First-principles data

Within MACE-MPA-0 (machine-learned potential), the V_Ga⁰ defect (next to 5 Ga, 2 La and 5 Zn) in LaZn5Ga7 [C2, #5] (26-atom simulation cell, with respect to the elemental phases) is found to have an energy of formation of 0.10 eV.

Within BEEF-vdW, a (110)-oriented surface of Sc2IrCo [Fm-3m, #225] (film thickness 4.4 Å) (remark: doubtful: the cells may be in different spin or electronic states, so their differences needn't come from the stated change) is found to have an E_vac − E_F of 3.83 eV.

A (100)-oriented surface of Ba4PBiO [I4mm, #107] (film thickness 10.2 Å) was studied in LDA, where its EA equals 0.66 eV.

Within EAM (force field), a (010)-oriented surface of AgCu6 [Immm, #71] (film thickness 8.7 Å) is found to have a specific surface energy of 1.28 J/m².

A (11-20)-oriented surface of In5N2PAs2 [R3m, #160] (film thickness 5.9 Å) was studied in PET-OMAD-S (machine-learned potential), where its specific surface energy equals 0.56 J/m².

Within MGGAC, In2Sb2S3Te3 [Pm, #6] is found to have a D(E) averaged from about 0.2 eV below to about 0.2 eV above E_F of 0.191 states/eV per atom.

Within LDA, Ge substituting for As in Ti4N2AsSb [P-6m2] (1 in 4) is found to have a D(E) averaged from about 0.4 eV below to about 0.4 eV above E_F of 0.548 states/eV per atom.

Within HSE06, a (010)-oriented surface of SnSi3 [Imm2, #44] (hydrogen-terminated film, 6.6 Å thick) is found to have an EA of 3.50 eV.

The (010) surface of Sr3Al2Ge2 [Immm] (9.6 Å film) was studied in PBEsol, where its D(E) averaged from about 0.2 eV below to about 0.2 eV above E_F equals 0.571 states/eV per atom.

Within r²SCAN, a neutral Te-on-Zn antisite (next to 1 Se and 3 Te) in Zn2SeTe [R3m] (28-atom cell, from the pure elements) is found to have an energy of formation of 3.42 eV.

The V_Ag⁰ defect in Ag6TeO8 [R-3, #148] (30-atom simulation cell, with respect to the elemental phases) was studied in HSE06 (remark: doubtful: it includes the strain energy of another functional's geometry), where its energy of formation equals 0.53 eV.

A (11-20)-oriented surface of V2CSn MAX phase (film thickness 6.2 Å) was studied in HISS, where its E_vac − E_F equals 4.07 eV.

A (110)-oriented surface of In2AlP3 [Cmc2_1, #36] (film thickness 11.9 Å) was studied in r²SCAN+rVV10, where its specific surface energy equals 0.83 J/m².

The V_Cd⁰ defect in defect chalcopyrite cadmium thioaluminate (35-atom simulation cell, with respect to the elemental phases) was studied in SevenNet-0+D3(BJ) (machine-learned potential), where its energy of formation equals 3.18 eV.

Pt7Au2 [P-31m, #162] was studied in r²SCAN, where its D(E) averaged from about 0.2 eV below to about 0.2 eV above E_F equals 1.262 states/eV per atom.

V substituting for Ge in stannite Cu2ZnGeS4 [I-42m] (1 in 4) was studied in r²SCAN, where its net μ_spin per cell equals 1 μ_B and its highest spin magnetic moment among all atomic sites equals 1.234 μ_B.

Within PET-OMat-S (machine-learned potential), BeCdSe2 [Pna21] (remark: without LO-TO splitting) is found to have a highest-frequency Γ mode without LO–TO splitting of 488 1/cm.

Sc3Zr3MnBiSb [P-6] was studied in PBEsol (remark: doubtful: it relaxed to a cell whose proportions differ from the given one's by over 8%), where its cell volume per atom equals 21.5 Å3/atom.

Within LDA, the Pb_Ru defect in Ru2Al3 [I4/mmm, #139] (on 1 of 18 sublattice sites) (remark: doubtful: it includes the strain energy of another functional's geometry) is found to have an energy of substitution of 3.32 eV.

C15 LaRh2 [Fd-3m, #227] was studied in optPBE-vdW (remark: doubtful: the average over energy may be far from the value at the Fermi level itself, and can even change the other way), where its D(E) averaged from about 0.4 eV below to about 0.4 eV above E_F equals 0.726 states/eV per atom.

Within r²SCAN, a (001)-oriented surface of Mg5Pt6In [Immm, #71] (film thickness 18.8 Å) is found to have a calculated E_gap of 0.00 eV.

NaSrAs [F-43m, #216] was studied in DD-RSH-CAM, where its calculated width of the largest electronic gap close to E_F equals 2.352 eV and its calculated occupied-unoccupied gap equals 2.352 eV.

Within HSE06, Ta4Mn [I4/m] is found to have a calculated E_gap of 0.00 eV.

Sn4S4Te3Se [Pm, #6] was studied in r²SCAN+D3(BJ), where its formation enthalpy equals -0.36 eV per atom.